First-principles data

Q: What does HSE06 give for a C vacancy with N in place of Si beside it near the interface of SiO2 on the polar faces of 4H-SiC (3.8 Å deep in 4H-SiC, interface 1, Si-face (0001) 4H-SiC/SiO₂) (remark: one site in one model; the defect moves or rebonds away from this site; includes a wider rearrangement of the stack; this method missed its lab check)?
A: The defect level (-1/-2) above E_V of 4H-SiC is 2.10 eV and the defect level (-2/-3) above E_V of 4H-SiC is 2.72 eV.